DFT results

## InAl5Sb6 (P31m, #157), (10-10) surface, 19.6 Å film
DFT-LDA results
ionization energy: 4.94 eV